hydroxylated monoclinic ZrO2(-111), with 4.5 bridging OH per nm², O atom (bonded to C, and to Zr of the surface) of intact adsorbed dicobalt hexacarbonyl tert-butylacetylene, coverage 0.75 per nm² / r²SCAN+rVV10 (remark: at best metastable, as a reacted form is lower) / d(O–C) 1.15 Å / adsorbate–substrate bond distance d(O–Zr) 2.71 Å / height z (z = 0 at the top heavy atom of the adsorbate-free surface) 1.4 Å
α-cristobalite SiO2(101) with 4.9 single silanols per nm², O atom (in a molecule with no bond to the surface; bonded to C and Si; accepting an H bond from O; one of 3 alike) of intact adsorbed Si(nPr)(OMe)3, coverage 0.61 per nm² / r²SCAN+rVV10 / d(O–C) 1.44 Å / d(O–Si) 1.64 Å / H···A distance as acceptor A in O–H···A 1.77 Å / height z (z = 0 at the top heavy atom of the adsorbate-free surface) 1.2 Å
Si0.5Ge0.5(100)-p(2×2) (clean, asymmetric-dimer model), O atom (bonded to C) of intact adsorbed CO, adsorbed at a surface density of 0.82 × 10¹⁴ per cm² / r²SCAN+rVV10 (remark: one random arrangement of the alloy) / d(O–C) 1.14 Å / height z (z = 0 at the top heavy atom of the adsorbate-free surface) 1.8 Å
bare Pt(111) slab, O atom (in CO; bonded to C; one of 2 alike) of the adsorbed product of the step Co(C5H5)(CO)* → Co(C5H5)* + CO* (earlier: CoCp(CO)2 dissociates at its bond to CO), adsorbed at a surface density of 0.94 × 10¹⁴ per cm² / r²SCAN+rVV10 (remark: the program warned about the relaxation's electronic state; the product may have lower forms) / d(O–C) 1.19 Å / height z (z = 0 at the top heavy atom of the adsorbate-free surface) 2.6 Å